Calculations on alpha-manganese sulfide in Fm-3m with LDA yield a magnetization M of 1.8 μB/atom.
Calculations on ZrCl3 in P63/mcm with HSEsol (remark: in its own antiferromagnetic order) yield a magnetization M of 0.0 μB/atom.
Calculations on CeTe3 (cerium tritelluride) in Cmcm with LAK (remark: in its own antiferromagnetic order) yield a magnetization M of 0.0 μB/atom.
Calculations on Mn3Al2Si3O12 in Ia-3d with rev-vdW-DF2 (remark: in its own antiferromagnetic order) yield a magnetization M of 0.0 μB/atom.
With HSE06, we obtain for Fe4O5 in Cmcm a magnetization M of 0.5 μB/atom.
Calculations on B19 TiPt in Pmma with B3LYP yield a magnetization M of 0.0 μB/atom.
Calculations on tetragonal CeC2 in I4/mmm with MS2 (remark: in its own antiferromagnetic order) yield a magnetization M of 0.0 μB/atom.
With r²SCANh, we obtain for CoGa2O4 in Imma (remark: in its own antiferromagnetic order) a magnetization M of 0.0 μB/atom.
With PBE, we obtain for CuYb2BaO5 in Pnma a magnetization M of 0.1 μB/atom.
With revPBE, we obtain for Mo5Ge3 in P63/mcm a magnetization M of 0.0 μB/atom.
With PBE+D3, we obtain for Al3Ni2Ce in P6/mmm a magnetization M of 0.0 μB/atom.
Calculations on Ni in Fm-3m with r2SCAN yield a magnetization M of 0.7 μB/atom. In experiments on Ni (Fm-3m), the saturation moment per atom is 0.6 μB (bulk value).